Computed values

| Crystal | System | Method | Remark | ⟨ICOHP⟩ of F–Mg bonds for an added F atom bound to 4 Mg with at least one of them over 0.6 Å higher than itself [eV] | avg. F-Mg ICOBI bond order (added F bonded to 4 Mg, ≥1 of them over 0.6 Å above it) |
|---|---|---|---|---|---|
| fluorinated MgO(111), with 13.1 bridging F per nm², after replacing 3.3 O per nm² by 2 F each | 0.92 nm² cell | r2SCAN+rVV10 | a rebuilt layer, which a real surface needn't reach; from a provisional projection | -1.04 | 0.08 |